Q: What does DFT-r2SCAN give for KC3ON4H [C2/c] (element: N)?
A: The mean screening shift of N 1s is 2.08 eV.